DFT results

[LDA (VWN)] Al₂CuNiRu(100) (I4mm, tetragonal), 7.4 Å slab (remark: doubtful: it includes the strain energy of another functional's geometry): surface energy = 2.66 J/m2
[PET-OMat-S (machine-learned potential)] CuPd₂Hf (P4/mmm, tetragonal): lowest optical phonon at the zone centre (negative if imaginary) = 108.4 cm⁻¹
[GGA-PBEsol] Ni3AuInBi (P3m1): elastic constant C33 = 217.9 GPa, elastic constant C44 = 22.53 GPa, Poisson's ratio (Hill average) = 0.398, longitudinal speed of sound in a polycrystal = 3.797 km/s, transverse speed of sound in a polycrystal = 1.565 km/s, elastic Debye temperature = 212.5 K
[r²SCAN] AlRh₂Mn (Fm3̄m, cubic): theoretical band gap = 0.00 eV